With rev-vdW-DF2, we obtain for the saddle-point configuration for an inward C hop at the Al-terminated NiAl(100) surface (1.5 C atoms per nm², between the lowest-energy site up to 2.15 Å below the surface and the lowest-energy site 2.15–4.3 Å below it) a z(C) − z(top atoms of clean surface) of -2.66 Å, a d_min(C–Al) of 1.91 Å, a d_min(C–Ni) of 1.94 Å and a Bader charge on C of -1.82 e.